Computed values

Formula	Symmetry	Case	Method	Result
hexagonal Y-Rh-Cu compound YRh3Cu2	P6/mmm, No. 191	-	HSEsol	density of states within about 0.4 eV of the Fermi level 0.648 states/eV per atom
monoclinic cobalt nickel zinc silicide (Co3Ni2ZnSi9)	C2/m, No. 12	closely spaced impurity pair	HSE06	density of states within about 0.4 eV of the Fermi level 0.249 states/eV per atom
tetragonal La-Zn-Ga-Sn compound La2Zn4Ga3Sn	P-4m2, No. 115	V_Zn^0 defect (site 3 of 3), calculated in a cell of 30 atoms	PBEsol	density of states within about 0.4 eV of the Fermi level 0.322 states/eV per atom
tetragonal U-Co-In compound U2Co2In	P4/mbm, No. 127	-	r2SCAN	density of states within about 0.4 eV of the Fermi level 1.913 states/eV per atom
cubic Mn-Co-Sn-Pb compound Mn4Co8SnPb3	Pm-3m, No. 221	-	r²SCAN+rVV10	density of states within about 0.4 eV of the Fermi level 0.623 states/eV per atom; spin polarisation near the Fermi level -14.53 %; largest spin moment on one atom 3.587 μB; energy of mixing from MnCo2Sn and MnCo2Pb in the Fm-3m structure 1.286 meV/atom
cubic indium telluride (In3Te4)	P-43m, No. 215	-	r²SCAN+rVV10+SOC	density of states within about 0.4 eV of the Fermi level 0.500 states/eV per atom
monoclinic scandium iridium rhodium boride (Sc2Ir3Rh3B4)	P2/m, No. 10	Au_Rh defect (site 1 of 3), 1 out of 6	r2SCAN	density of states within about 0.4 eV of the Fermi level 0.345 states/eV per atom
monoclinic Mg-Zn compound MgZn4	C2/m, No. 12	-	N12	density of states within about 0.4 eV of the Fermi level 0.308 states/eV per atom
monoclinic NbW2S5Te	Cm, No. 8	As_S defect (site 2 of 5), dopant: As, 20%	TASK	density of states within about 0.4 eV of the Fermi level 0.451 states/eV per atom
tetragonal lanthanum scandium rhodium phosphide (La2ScRh4P3)	P-4m2, No. 115	-	LDA	density of states within about 0.4 eV of the Fermi level 0.596 states/eV per atom
orthorhombic V-W compound V13W3	Amm2, No. 38	Mo_W defect (next to 12 V and 2 W), 1 out of 6	PBEsol	density of states within about 0.4 eV of the Fermi level 1.374 states/eV per atom
monoclinic zirconium ruthenium silicide (ZrRuSi)	Cc, No. 9	V_Si^0 defect (next to 3 Ru and 6 Zr), calculated in a cell of 36 atoms	AM05	density of states within about 0.4 eV of the Fermi level 0.512 states/eV per atom